Calculated properties

Within PBE, the strontium hafnium lead oxide Sr2HfPbO6 [Fm-3m, no. 225] is found to have a formation energy from the elements of -2.45 eV atom⁻¹. Within PBEsol, the cadmium mercury zinc sulfide Cd2HgZnS4 [P3m1, no. 156] (ordered, space group P3m1, 30% unlike pairs) is found to have a formation energy from the elements of -0.53 eV atom⁻¹.